First-principles data

Crystal & System & Method & Remark & Initial-state ΔBE(In 1s) vs. the In mean in the defect-free film [eV] & Initial-state ΔBE(In 1s) vs. the same atom without the defect [eV] \\
\hline
InGaZnO$_{4}$ (amorphous, low density, 4.75 g/cm³) & In atom (bonded to 6 O; 3.67 Å from the defect) at interstitial H (charge +1; as a hydroxyl; nearest metals Zn at 2.4 Å, Zn at 2.4 Å, Ga at 2.7 Å, In at 2.9 Å and Zn at 3.4 Å) & r²SCAN & not checked against measurements; a learned potential made the glass; without the cell's charged background, about 0.2 eV higher per unit of positive charge; with the core hole its sign may differ & 0.29 & 0.09 \\